Calculated properties

Crystal, Space group, Theory, Result
Sc3AuGa3, Imm2, r2SCAN, density of states at the Fermi energy 0.55 per eV per atom
MoPd3Pt12, P4/mmm, r2SCAN, formation energy per atom -0.11 eV per atom